DFT results

## CoB (cobalt monoboride) (space group Pnma)
TM results
remark: doubtful: it includes the strain energy of another functional's geometry
ΔE_f: -0.46 eV per atom